amorphous Al2O3 with 7.2 OH groups/nm², surface Al atom (bonded to 4 O, and to N of the adsorbate; 1.7 Å below the adsorbate-free surface's top heavy atom) beside intact adsorbed Al(NMe2)3, coverage 0.90 per nm² / r2SCAN ΔSCF on r2SCAN+rVV10 geometries (remark: its lab check passed, but had no case like this; one small patch, and a learned potential made the glass; the surface is metastable, as it has a lower form; at best metastable, as a reacted form is lower; a bond of the surface opens) / core-level Al 2p3/2 binding-energy shift (relative to the substrate's own line): 0.23 eV / initial-state part of the Al 2p3/2 shift (relative to the substrate's own line): 0.26 eV / final-state (screening) part of the Al 2p3/2 shift (relative to the substrate's own line): -0.03 eV
pristine AlN(10-10), surface Al atom (bonded to 3 N, and to O of the adsorbate; 0.1 Å above the adsorbate-free surface's top heavy atom; one of 2 alike) beside reacted acetylacetone (enol) (split into C5H7O2 (on Al and N) and H (on N)), coverage 1.08 per nm² / PBEsol ΔSCF on r2SCAN+rVV10 geometries (remark: its lab check passed, but had no case like this; other products may be lower) / core-level Al 2p3/2 binding-energy shift (relative to the substrate's own line): 0.46 eV
pristine NiAl(110), surface Al atom (bonded to 6 Ni and 4 Al, and to O of the adsorbate; 0.1 Å above the adsorbate-free surface's top heavy atom; one of 2 alike) beside intact adsorbed HCHO, coverage 1.08 per nm² / r2SCAN ΔSCF on r2SCAN+rVV10 geometries (remark: its lab check passed, but had no case like this) / core-level Al 2p3/2 binding-energy shift (relative to the substrate's own line): 0.41 eV / initial-state part of the Al 2p3/2 shift (relative to the substrate's own line): 0.54 eV / final-state (screening) part of the Al 2p3/2 shift (relative to the substrate's own line): -0.13 eV
bare RuAl(110), surface Al atom (bonded to 6 Ru and 3 Al, and to 2 C of the adsorbate; 0.3 Å below the adsorbate-free surface's top heavy atom) beside intact adsorbed NiCp2, coverage 1.00 per nm² / RPBE ΔSCF on r2SCAN+rVV10 geometries (remark: its lab check passed, but had no case like this; partly dissociated, with a bond stretched by over 18%) / core-level Al 2p3/2 binding-energy shift (relative to the substrate's own line): 0.28 eV